{"compound": "Al₂GaInPAs₃", "space_group": "Amm2", "method": "MACE-MPA-0 (machine-learned potential)", "mean atomic volume [A^3/atom]": 24.2}